Simulation summary

A suspended (100)-oriented film, 0.46 nm in thickness, of triniobium aluminide [Pm-3n] (3-atomic-layer film at 300 K, mixed Al–Nb termination at each surface, current flow along the less conducting <100> direction in the film plane) was studied in PBEsol on rescaled r2SCAN geometries (remark: not checked against measurements; functionals differ widely on its moments), where its width-normalized ballistic conductance at ΔE_F = -0.2 eV equals 3.43 G₀/nm, its width-normalized ballistic conductance at ΔE_F = -0.1 eV equals 4.10 G₀/nm, its width-normalized ballistic conductance at ΔE_F = +0.1 eV equals 4.92 G₀/nm and its width-normalized ballistic conductance at ΔE_F = +0.2 eV equals 4.85 G₀/nm.
Within ωB97M-V//r2SCAN+rVV10, the reaction Cd* + F* + HCOOH(g) → Cd(HCOO)* + HF(g) at a top Cd atom (originally bonded to 7 F) on CdF2 (111) (1.50 nm^2 surface supercell) (remark: not checked against measurements; a state may be metastable) is found to have a reaction energy for uptake of the ligand of -0.25 eV.